Simulation summary

Ba3Zn5 (C2/m) was studied in r²SCAN, where its states at the Fermi level equals 0.57 per eV per atom.
Ca2Rh4PtB4 (Fmmm) was studied in r²SCAN, where its states at the Fermi level equals 0.097 per eV per atom.
Within r²SCAN, Zn2PdLa (No. 63) is found to have a states at the Fermi level of 0.45 per eV per atom.
CuFeV (No. 63) was studied in r²SCAN, where its states at the Fermi level equals 0.58 per eV per atom.
Within r²SCAN, Au15Pd (No. 187) is found to have a states at the Fermi level of 0.34 per eV per atom.
Within r²SCAN, Ti6Zn5Al (Cmmm) is found to have a states at the Fermi level of 0.61 per eV per atom.
Within r²SCAN, Pt3Y2Si2 (No. 55) is found to have a states at the Fermi level of 0.23 per eV per atom.
In3FeSc12 (No. 65) was studied in r²SCAN, where its states at the Fermi level equals 0.67 per eV per atom.
Rh6ULi5 (No. 65) was studied in r²SCAN, where its states at the Fermi level equals 0.47 per eV per atom.
Within r²SCAN, Rh4MnSr2Sb3 (No. 115) is found to have a states at the Fermi level of 0.53 per eV per atom.
Sn5Co3Y2 (No. 36) was studied in r²SCAN, where its states at the Fermi level equals 0.55 per eV per atom.
Zr2Pd2Zn3 (C2/m) was studied in r²SCAN, where its states at the Fermi level equals 0.54 per eV per atom.
Ga2Au5Ca (No. 71) was studied in r²SCAN, where its states at the Fermi level equals 0.34 per eV per atom.
In2PdY5 (No. 55) was studied in r²SCAN, where its states at the Fermi level equals 0.72 per eV per atom.
Within r2SCAN+rVV10, CuBi2S4 (No. 62) is found to have a states at the Fermi level of 0.62 per eV per atom.
AlGa2PdLa (No. 119) was studied in r²SCAN, where its states at the Fermi level equals 0.43 per eV per atom.
Within r²SCAN, Ag5TeO6 (No. 12) is found to have a states at the Fermi level of 0.21 per eV per atom.
RhMg2Y (No. 63) was studied in r²SCAN, where its states at the Fermi level equals 0.57 per eV per atom.
Within r²SCAN, InPd6Mn5 (No. 10) is found to have a states at the Fermi level of 0.43 per eV per atom.
AlPd5Ti4 (No. 47) was studied in r²SCAN, where its states at the Fermi level equals 0.67 per eV per atom.
AuPdRh2Sc4 (No. 166) was studied in r²SCAN, where its states at the Fermi level equals 0.57 per eV per atom.
Within r²SCAN, Y3NiAl3Si2 (P-62m) is found to have a states at the Fermi level of 0.40 per eV per atom.
Rh8CaSr3 (No. 160) was studied in r²SCAN, where its states at the Fermi level equals 0.75 per eV per atom.
Ba2CaCu2MoO8 (P4/mmm) was studied in r2SCAN+U, where its states at the Fermi level equals 0.11 per eV per atom.